compound & symmetry & functional & result \\
\hline
monoclinic Ru$_{2}$Ag$_{2}$O$_{7}$ & C2/m & r2SCAN shifted to the HSE06 gap & theoretical excess of the optical onset over the energy gap 0.04 eV; threshold energy for direct absorption of 10 per micrometer 1.66 eV; α$_{direct}$ at λ = 589 nm 39 per μm; photovoltaic efficiency limit of a 0.5 μm film from direct optical transitions 30.3 % \\
orthorhombic CuCo$_{2}$La$_{4}$ & Cmcm & r²SCAN & Co-site V$_{zz}$ 3.98 ×10²¹ V/m²; (V$_{xx}$ − V$_{yy}$)/V$_{zz}$ at the Co site 0.28; Co NQCC (absolute value) 40.4 MHz; highest nuclear quadrupole resonance frequency of cobalt 8.60 MHz; Cu-site V$_{zz}$ -1.39 ×10²¹ V/m²; (V$_{xx}$ − V$_{yy}$)/V$_{zz}$ at the Cu site 0.60 \\
tetragonal MnFr$_{2}$H$_{5}$ & I4mm & r²SCAN & conduction-band effective mass 1.90 m₀ \\
hexagonal ordered Hf$_{0.5}$Zr$_{0.5}$CuGa & P-6m2 & r²SCAN & formation energy -0.47 eV/atom \\
tetragonal Mg$_{2}$EuSi$_{2}$ & I4/mmm & r²SCAN & lightness (L*) 74; CIELAB a* (+ red, − green) -3; CIE 1976 b* coordinate 2; C* 3 \\
C6H12CaMnO12 & C2/c & r2SCAN+U+rVV10 & opposite-spin valence band edge below the VBM 1.69 eV; opposite-spin CBM relative to the overall CBM 0.03 eV \\
monoclinic Cu$_{6}$PtPd$_{3}$ & P2$_{1}$/m & r²SCAN & plasma energy 4.98 eV; RMS Fermi velocity 7.22 ×10⁵ m/s; interconnect figure of merit ρλ 15.0 ×10⁻¹⁶ Ω m²; ħω_p,min 4.83 eV; Drude plasma energy (maximum over directions) 5.22 eV; ρ × λ (best axis) 13.9 ×10⁻¹⁶ Ω m² \\
tetragonal AlPd$_{5}$I$_{2}$ & I4/mmm & r2SCAN+rVV10 & theoretical electronic band gap 0.00 eV \\